Simulation summary

With PBE, we obtain for BaPbO2 (Pma2) (remark: doubtful: it includes the strain energy of another functional's geometry) a formation energy of -1.80 eV/atom. Calculations on ZrCo₆Ge₃Si₃ (P-6m2) with MACE-MPA-0 (machine-learned potential) yield a formation energy of -0.48 eV/atom. With PBE+U, we obtain for BaGdCl₅ (C2/c) a formation energy of -2.85 eV/atom. Calculations on Au₂In₆Bi (P-3m1) with PBE+D3(BJ) (remark: doubtful: it includes the strain energy of another functional's geometry) yield a formation energy of -0.10 eV/atom. With PBEsol, we obtain for Ni₂InBi (Immm) (remark: doubtful) a formation energy of 0.25 eV/atom. Calculations on BiAs3Se2Te4 (Imm2) with PBE (remark: doubtful: it includes the strain energy of another functional's geometry) yield a formation energy of 0.07 eV/atom. With PBEsol, we obtain for Pb₃SnTe₄ (P4/mmm) a formation energy of -0.35 eV/atom. Calculations on beta-Ge₃N₄ (initial symmetry P63/m) with SevenNet-0 (machine-learned potential) yield a formation energy of -0.12 eV/atom. Experimentally, Ge3N4 (phase not stated) has a formation enthalpy of -68.2 kJ/mol (298 K). Calculations on TiZr₂O₆ (Immm) with MACE-MPA-0 (machine-learned potential) yield a formation energy of -3.25 eV/atom. Calculations on RuCo (P3m1) with PBEsol yield a formation energy of 0.13 eV/atom. Calculations on Cr3Fe3Sn2 (Amm2) with r2SCAN+rVV10 (remark: doubtful: it includes the strain energy of another functional's geometry) yield a formation energy of 0.29 eV/atom. Calculations on Cd₂HgS₂Se (Imm2) with PBE yield a formation energy of -0.47 eV/atom. With BLYP, we obtain for Ni₂Cu₃Al₃ (P4mm) (remark: doubtful: it includes the strain energy of another functional's geometry) a formation energy of -0.19 eV/atom. Calculations on ScCu2AlO4 (P312) with SevenNet-0 (machine-learned potential) yield a formation energy of -2.23 eV/atom. Calculations on CoPdSi₂ (P4mm) with PBEsol (remark: doubtful: it includes the strain energy of another functional's geometry) yield a formation energy of -0.50 eV/atom. With optB88-vdW, we obtain for cubic spinel ZnIn₂O₄ (remark: doubtful: it includes the strain energy of another functional's geometry) a formation energy of -1.70 eV/atom.